ScZr2Ir3 (P4/mmm) by r²SCAN -> nearest-neighbour bond length d(Zr–Ir) 2.82 Å, nearest-neighbour bond length d(Sc–Ir) 2.84 Å
Y5Cu2Ga (I4/mcm) by r²SCAN -> shortest Cu–Cu bond length 2.72 Å, nearest-neighbour bond length d(Y–Cu) 2.92 Å, nearest-neighbour bond length d(Y–Ga) 3.21 Å
MnTlLi2Cl8 (P-1, triclinic) by r2SCAN+U -> nearest-neighbour bond length d(Mn–Cl) 2.32 Å, nearest-neighbour bond length d(Li–Cl) 2.44 Å, nearest-neighbour bond length d(Tl–Cl) 2.51 Å
Tc2FeTlO8 (P-1, triclinic) by r2SCAN+U -> nearest-neighbour bond length d(Tc–O) 1.72 Å, nearest-neighbour bond length d(Fe–O) 2.03 Å, nearest-neighbour bond length d(Tl–O) 2.86 Å
Np3Na5O12 (P-62m, hexagonal) by r2SCAN+U -> nearest-neighbour bond length d(Np–O) 1.87 Å, nearest-neighbour bond length d(Na–O) 2.31 Å
GaFeNiO4 (P4122, tetragonal) by r2SCAN+U -> nearest-neighbour bond length d(Ga–O) 1.86 Å, nearest-neighbour bond length d(Fe–O) 1.99 Å, nearest-neighbour bond length d(Ni–O) 2.05 Å
GaGdGe2O7 (P21/c, monoclinic) by r²SCAN -> nearest-neighbour bond length d(Ge–O) 1.71 Å, nearest-neighbour bond length d(Ga–O) 1.85 Å, nearest-neighbour bond length d(Gd–O) 2.30 Å
AuMnF6 (C2/c, monoclinic) by r2SCAN+U -> nearest-neighbour bond length d(Mn–F) 1.76 Å, nearest-neighbour bond length d(Au–F) 2.08 Å
SnSr3Br4F4 (P4mm, tetragonal) by r²SCAN -> nearest-neighbour bond length d(Sr–F) 2.50 Å, nearest-neighbour bond length d(Sn–F) 2.52 Å, nearest-neighbour bond length d(Sn–Br) 3.19 Å, nearest-neighbour bond length d(Sr–Br) 3.20 Å
Fe15GaAl4 (P4/mmm) by r²SCAN -> nearest-neighbour bond length d(Fe–Al) 2.57 Å, shortest Fe–Fe bond length 2.57 Å, nearest-neighbour bond length d(Fe–Ga) 2.57 Å
ErI3O9 (P21/c, monoclinic) by r²SCAN -> nearest-neighbour bond length d(I–O) 1.80 Å, nearest-neighbour bond length d(Er–O) 2.24 Å
C13H19NO3 (P-1, triclinic) by r2SCAN+rVV10 -> nearest-neighbour bond length d(H–O) 0.97 Å, nearest-neighbour bond length d(H–N) 1.01 Å, nearest-neighbour bond length d(C–H) 1.08 Å, nearest-neighbour bond length d(C–O) 1.25 Å, shortest C–C bond length 1.38 Å
SnInV6 (Pm-3, cubic) by r²SCAN -> shortest V–V bond length 2.51 Å, nearest-neighbour bond length d(V–Sn) 2.81 Å, nearest-neighbour bond length d(V–In) 2.82 Å
Zn4Sc5La (P4/mmm, tetragonal) by r²SCAN -> nearest-neighbour bond length d(Sc–Zn) 2.87 Å, shortest La–La bond length 3.35 Å
TaHf2Te6 (C2/m, monoclinic) by r2SCAN+rVV10 -> nearest-neighbour bond length d(Ta–Te) 2.81 Å, nearest-neighbour bond length d(Hf–Te) 2.86 Å
Li2EuGeSeS3 (Cm) by r²SCAN -> nearest-neighbour bond length d(Ge–S) 2.22 Å, nearest-neighbour bond length d(Ge–Se) 2.35 Å, nearest-neighbour bond length d(Li–S) 2.43 Å, nearest-neighbour bond length d(Eu–S) 3.08 Å
RbOsO4F (C2/m) by r²SCAN -> nearest-neighbour bond length d(Os–O) 1.71 Å, nearest-neighbour bond length d(Os–F) 2.12 Å, nearest-neighbour bond length d(Rb–F) 2.68 Å
Ga2Co11Ba6O26 (P-3m1, trigonal) by r2SCAN+U -> nearest-neighbour bond length d(Ga–O) 1.85 Å, nearest-neighbour bond length d(Co–O) 1.88 Å, nearest-neighbour bond length d(Ba–O) 2.68 Å
RbK2PaF8 (I-4m2) by r²SCAN -> nearest-neighbour bond length d(Pa–F) 2.22 Å, nearest-neighbour bond length d(K–F) 2.73 Å, nearest-neighbour bond length d(Rb–F) 2.77 Å
C12H16ClN3O2S (P-1, triclinic) by r2SCAN+rVV10 -> nearest-neighbour bond length d(C–Cl) 1.73 Å, nearest-neighbour bond length d(C–S) 1.74 Å
Pt4CeP2 (Pnma, orthorhombic) by r²SCAN -> nearest-neighbour bond length d(Pt–P) 2.33 Å, nearest-neighbour bond length d(Ce–P) 3.03 Å
PaOI3 (C2/m, monoclinic) by r2SCAN+rVV10 -> nearest-neighbour bond length d(Pa–O) 2.21 Å, nearest-neighbour bond length d(Pa–I) 2.90 Å
Y6NiCu2 (Immm) by r²SCAN -> shortest Cu–Cu bond length 2.26 Å, nearest-neighbour bond length d(Y–Cu) 2.77 Å, nearest-neighbour bond length d(Y–Ni) 2.88 Å
UCdBr6 (C2/m, monoclinic) by r2SCAN+rVV10 -> nearest-neighbour bond length d(U–Br) 2.78 Å, nearest-neighbour bond length d(Cd–Br) 2.79 Å